Task: estimate the r2SCAN meta-GGA result for diffusion of the $\mathrm{F_{O}}$-$\mathrm{v_{O}}$ complex in monoclinic HfO$_{2}$ (path: the lowest for long-range travel within one plane, charge +1) (remark: a rival form or path lies close; not checked against measurements).
Answer: ΔV$_{m}$ (> 0 if the migration barrier rises under compression) -0.6 Å^3, ∂E$_{m}$/∂ε$_{biax}$ in the (001) plane, tensile strain positive 13 meV/% and strain derivative of the migration barrier for uniaxial stress along [100] (tensile strain positive) -16 meV/%

Task: estimate the scalar-relativistic r2SCAN result for an isolated neutral Ti–Tc atom pair (pair energy minus the sum of the isolated-atom energies, lowest state found) (remark: not checked against measurements).
Answer: E$_{int}$ at R = 0.6 Å 911.9 eV, E$_{int}$ at R = 0.7 Å 524.0 eV and E$_{int}$ at R = 0.8 Å 294.7 eV

Task: estimate the transition-state theory on rev-vdW-DF2//r2SCAN+rVV10 result for the reaction Hf(NMe2)4 → C8H23HfN4* + H* (by C-H scission; Hf(NMe2)4 = tetrakis(dimethylamido)hafnium) at a full inhibitor layer of (dimethylamino)trimethylsilane (bound by SiMe3(NMe2) → SiC5H14N* + ½ H2; 2.0 per nm²) on pristine W(110) (A = 1.48 nm², P = 10 Pa) (remark: not checked against measurements; an unconfirmed saddle; the inhibitors move aside, over an unknown barrier; with estimated vibrations).
Answer: Arrhenius activation energy of the surface reaction starting from the adsorbed state at 250 °C 0.79 eV, log10 of the forward rate constant from the adsorbed state (s⁻¹) at 250 °C 0.9, log10 of the rate constant of the reverse reaction in s⁻¹ at 250 °C 7.8 and log10 of the reaction probability per surface collision at 250 °C -13.8

Q: What does r2SCAN meta-GGA give for the Cl-P complex formed by replacing two Cu atoms with one Cl and one P in Cu (Fm-3m) (supercell of 108 sites, pair distance 3.65 Å, ideal sites 3.57 Å apart, 4 shared host neighbours) (remark: this method missed its lab check on indium's pairs in Cu and Ag)?
A: The E$_{bind}$ (> 0 attractive, < 0 repulsive) is 0.136 eV.

Q: What does r2SCAN on r2SCAN+rVV10 geometries give for a surface Al atom (bonded to F and 3 O, and to C of the adsorbate; 1.5 Å below the adsorbate-free surface's top heavy atom) beside intact adsorbed GaMe3 on amorphous Al$_{2}$O$_{3}$ with 7.2 F atoms/nm² (at a coverage of 0.90/nm²) (remark: one small patch, and a learned potential made the glass; the surface is metastable, as it has a lower form; at best metastable, as a reacted form is lower; a bond of the surface opens)?
A: The Bader atomic charge q(Al) in the electronic ground state is 2.50 e and the atoms-in-molecules (AIM) charge on Al with the core vacancy present and its charge counted is 2.82 e.

Q: What does DFT (PBEsol) give for gallium- and tantalum-doped TiO$_{2}$ anatase (1 Ga and 1 Ta in place of titanium in 16 formula units) (lowest-energy atomic arrangement found, Pmm2 after optimization at zero stress, referred to ideal anatase axes a ≤ b) (remark: the same calculation in PBEsol on the r2SCAN+rVV10 structure missed its lab check)?
A: The ε$_{∞}$,aa is 6.55, the ion-clamped dielectric constant along b is 6.52 and the optical permittivity ε$_{∞}$ along c is 6.00.

Q: What does HSE06 hybrid DFT give for an Al atom (bonded to 4 O at 1.70 to 1.79 Å; 1.4 Å into the amorphous Al2O3 from the interface) in a stack of Al$_{2}$O$_{3}$ film on a cation-terminated (001) In$_{0.5}$Ga$_{0.5}$As substrate (remark: one small model of the interface; the alloy is an ordered stand-in)?
A: The IAO atomic charge of aluminum in the electronic ground state is 1.33 e.

Q: What does r2SCAN on r2SCAN+rVV10 geometries give for the reaction Si-C + HF → Si-F + H-C of one molecule with one Si-C bond in a-SiC:H with 42 at.% H (modeled as Si$_{40}$C$_{44}$H$_{60}$) (for the bond with the lowest-energy transition state found) (remark: barely checked against measurements; the glass is a bond-switching model; probably about 0.2 eV too low, to judge by coupled cluster on molecules)?
A: The activation barrier ΔE‡ referenced to the molecule's most stable precursor state at the bond is 0.93 eV.

Task: estimate the transition-state theory on r2SCAN+rVV10 result for the reaction Si-O + HCl → Si-Cl + H-O of one molecule with one Si-O bond in amorphous Si2N2O (at one 1.63 Å bond picked for a low transition state, with the attacked Si bonded to 3 O and 1 N, and the leaving O to 2 Si at an angle of 122° to the bond) (remark: not checked against measurements; a learned potential made the glass; the attacked bond doesn't fully break; no tunnelling or back reaction).
Answer: log10 of the pre-exponential factor in s⁻¹ at 900 °C, including the zero-point contribution 13.2

Q: What does PBE0-D3(BJ)//ωB97X-D3(BJ) give for the gas-phase dissociation H2NCH2CH2NH2 → NH2CH2CH2NH + H (parent molecule: ethylenediamine) (remark: not checked against measurements)?
A: The bond dissociation energy at 0 K is 4.04 eV.

Q: What does r2SCAN-D4//ωB97X-D3(BJ) give for the gas-phase dissociative ionization e⁻ + tBuCOOH → (CH3)3CCO2 + H⁺ + 2 e⁻ (parent molecule: pivalic acid)?
A: The thermochemical onset at 0 K is 17.82 eV.

Q: What does LAK on r2SCAN geometries give for a Zn atom (bonded to 5 O at 1.97 to 2.22 Å) in amorphous In-Ga-Zn oxide (In:Ga:Zn = 2:1:2) (defect-free, quenched sample 3) (remark: such values missed their lab check; a learned potential made the glass; the sign means little, as η is near 1)?
A: The ⁶⁷Zn NQCC (C_Q) is -20.7 MHz.

Q: What does B3LYP-D4/C-PCM give for the third intermediate in the aqueous cleavage of the Si-O bond of Si(OH)F2-OSiH3 (a cluster model of SiO2) by NH2OH (by its O) (3 further explicit waters, etchant at 1 mol/L, associative path; at this point: adduct)?
A: The distance between the central Si and the leaving O is 1.928 Å.

Q: What does DFT (PBEsol) give for Ge-doped monoclinic HfO$_{2}$ (P21/c) with 18.8% of cation sites substituted (stress-free, Hf$_{26}$Ge$_{6}$O$_{64}$ SQS supercell, one configuration) (remark: not checked against measurements; the monoclinic phase is strongly distorted)?
A: The min(a$_{pc}$, b$_{pc}$, c$_{pc}$) is 5.053 Å, the intermediate edge length of the pseudocubic cell is 5.056 Å and the length of the longest pseudocubic cell edge is 5.329 Å.

Q: What does RPBE on rescaled rev-vdW-DF2 geometries give for Ni-doped stepped Rh(211) (one dopant atom on the Rh site 0.7 Å below the surface) (remark: the same calculation in rev-vdW-DF2 missed its lab check on pure metals)?
A: The formation energy of substitutional Ni with respect to elemental solid Rh and ferromagnetic bulk Ni is 0.05 eV and the seg. energy (ref. like site at depth 4.5 Å, negative favors this site) is -0.14 eV.

Q: What does r2SCAN meta-GGA give for hydrogen interstitial near the interface between monoclinic HfO$_{2}$(001) and amorphous SiO$_{2}$ (0.5 Å into the amorphous SiO2 from interface 2, bonded to 1 O at charge +1, bonded to 2 Hf at charge -1, Fermi level at the VBM of monoclinic HfO2, against H2 molecules) (remark: one site in one model; not checked against measurements)?
A: The formation energy of the +1 charge state is -2.97 eV and the formation energy of the -1 charge state is 3.73 eV.